Formula, Space group, System, Functional, Lattice parameter a [angstrom], c-axis length [angstrom], Crystallographic density D_x [g cm⁻³], Average nearest-neighbor distance ⟨d_NN⟩ [angstrom], Minimum first-shell coordination distance d_min of Ge [angstrom], Maximum first-shell Ge–neighbour separation r_max [angstrom]
Ge2PbC3, P3m1, uniaxially strained by -0.75% along [0001], r²SCAN, 3.399, 8.603, 7.495, 1.907, 2.056, 2.083